With DFT (PBEsol), we obtain for tetragonal Rb2MgF2I2 (#139) a ΔHf of -2.21 eV atom⁻¹.
Calculations on triclinic C8H10N14O4 (#2) (biaxially strained by -1% in the (001) plane) with PBEsol0 yield a theoretical energy gap of 3.82 eV.